Computed values

According to DFT-LDA, Pt5AlSi [P4/mmm, No. 123] has a volume of 15 Å³ per atom.
At the DFT-LDA level, LuCuSnS3 [P21/m] shows a calculated smallest direct gap of 1.496 eV.